DFT results

- MgCd2Zn3O6 (Pm), neutral Zn-on-Cd antisite defect (site 1 of 2), vs. pure elements, 24 atoms/cell: PET-OMat-S (machine-learned potential) ΔEf -1.0 eV
- SrZn3Ga2 (P6/mmm): DFT-r2SCAN density of electronic states g(E) within roughly 0.4 eV on either side of the Fermi level 0.302 states/eV per atom
- LaGaSe2 (Pmn21), neutral H interstitial, 32-atom cell: DFT-HSE06 calculated largest spacing between adjacent energy levels near the Fermi level 1.403 eV, calculated energy gap between occupied and unoccupied states 0.000 eV
- ZnWN2 (P6_3/mmc): DFT-PBEsol V/N 10 Å^3/atom
- Au5InGe (P4/mmm): DFT-HSE06 density of electronic states g(E) within roughly 0.4 eV on either side of the Fermi level 0.262 states/eV per atom
- Ba2V3O9 (P2_1), vanadium-site Hf (site 3 of 3), substitution level 1/6: r²SCAN0 (remark: doubtful) calculated largest spacing between adjacent energy levels near the Fermi level 4.744 eV
- Bi7SbP6Se2 (Cm): DFT-PBEsol average distance from Bi to its 6 nearest neighbors 2.948 Å, average distance from Sb to its 6 nearest neighbors 2.921 Å
- Ta2NbAl9 (I4/mmm), Al-site Pb (site 4 of 4), substitution level 1/36: DFT-PBEsol ΔE_sub 2.3 eV
- ordered CuCNSe0.75S0.25 (R3m): DFT-HSE06 V/N 20 Å^3/atom
- ordered ScAs0.5Sb0.5(110) surface (P4/mmm), 14.0 Å thick film: DFT-PBEsol workfunction 4.5 eV
- Ba2Au4ZnGe3 (P-4m2), Ge-site Sb (4-fold site), 6.67% Sb-doped: DFT-r2SCAN density of electronic states g(E) within roughly 0.4 eV on either side of the Fermi level 0.423 states/eV per atom
- Ti3W4(100) surface (Fmm2), 7.9 Å thick film: AM05 density of electronic states g(E) within roughly 0.2 eV on either side of the Fermi level 1.160 states/eV per atom
- AlPt13Pd2 (Amm2), dopants close together: r²SCAN+SOC density of electronic states g(E) within roughly 0.4 eV on either side of the Fermi level 1.105 states/eV per atom
- Ni8ZnSi2(001) surface (Immm), 15.8 Å thick film: MACE-MPA-0 (machine-learned potential) E_surf 2.2 J/m2
- 3R-CuAlO2, Al-site Ru, substitution level 1/7: SevenNet-0 (machine-learned potential) ΔE_sub 6.5 eV
- BaAl2S4(100) surface (I422), 7.7 Å thick film: DFT-HSE06 calculated band gap 4.5 eV; vs experimental value: bulk BaAl2S4 (cubic, Pa-3): band gap = 4.1 eV
- VMn3Te8, neutral vanadium-on-Mn antisite defect in a sheet, 36 atoms/cell: r²SCAN+rVV10 (remark: doubtful: the moment doesn't fit the electron count, so bands are partly filled on this k-mesh) total spin moment per cell 29.8 Bohr magnetons, largest on-site spin moment 3.645 Bohr magnetons
- FePt2Ga (I4/mmm), (100) surface, 7.8 Å film: DFT (LDA) (remark: doubtful: it includes the strain energy of another functional's geometry) E_surf 2.2 J/m2
- Mg3La3Au2In (P31m), Mg-site Al, substitution level 1/9: DFT-r2SCAN lattice parameter a 7.743 Å, lattice parameter c 4.520 Å, avg. dopant–NN distance (12 neighbors) 3.290 Å, change in cell volume per atom -0.679 %
- ZnFePO5 (P-1): optB88-vdW largest on-site spin moment 3.692 Bohr magnetons
- CaNi2In2(100) surface (I4/mmm), 6.5 Å thick film: HISS density of electronic states g(E) within roughly 0.2 eV on either side of the Fermi level 0.336 states/eV per atom
- ordered Ta0.75Nb0.25CrB2 (Cm): MACE-MPA-0 (machine-learned potential) bulk modulus K 290 GPa
- CaZrO3 (R3c): MACE-MPA-0+D3(BJ) (machine-learned potential) E_f -3.5 eV/atom; vs experimental value: CaZrO3 (Pnma): formation enthalpy = -1765.2 kJ/mol (298 K)
- CuSnBi (F-43m), Sn-site In, substitution level 1/8: MACE-MPA-0+D3(BJ) (machine-learned potential) ΔE_sub 0.0 eV